crystal & space group & case & method & remark & reorganisation energy λ for q = +6, starting at the q = +5 equilibrium geometry [eV] & reorganisation energy λ for q = +5, starting at the q = +6 equilibrium geometry [eV] \\
\hline
monoclinic ZrO2 & P21/c & Te on O's site, on the O site with 4 Zr neighbours at a mean 2.21 Å, net spin 0 μB at charge +6 and 1 μB at charge +5 & hybrid DFT (HSE06) & it has rearranged away from the named sites; one charge is never the lowest (negative U); an unsure charge correction; such values missed their lab check & 1.70 & 2.15 \\